Calculated properties

| formula | space group | method | result |
|---|---|---|---|
| DyMgIn | P-62m | r²SCAN | unscreened plasma energy of free electrons 1.77 eV; least unscreened plasma energy over polarisations 1.41 eV; lowest plasmon 12.24 eV; plasmonic quality −ε1/ε2 at 633 nm 0.18; sunlight absorbed by an opaque piece 40 %; daylight through a 10 nm film 19 % |
| Th3PuO8 | R-3m | HSE06 | theoretical least direct gap 2.93 eV |
| Rb2KPaF8 | I-4m2 | r2SCAN with spin–orbit coupling | valence spin splitting 0.00 meV; conduction spin splitting 0.00 meV |
| NaLaEuH6 | P3 | r²SCAN | site moments (Eu) 6.61 μB |